Simulation summary

formula; symmetry; case; experimental value; theory; remark; bulk modulus B [GPa]
FeBiCl; Pmn21; -; -; SevenNet-l3i5 (machine-learned potential); -; 42
trigonal In₂AlSb₃; P3m1; -; -; DFT (PBE); -; 40
cubic Fe; Fm3̄m; -; Fe (Im-3m): bulk modulus = 160 GPa (approximate value); DFT-LDA; doubtful; 344
cubic LiAg₂Al; Fm3̄m; constrained to the LiAg₂In lattice; -; PET-MAD-S 1.6 (machine-learned potential); -; 34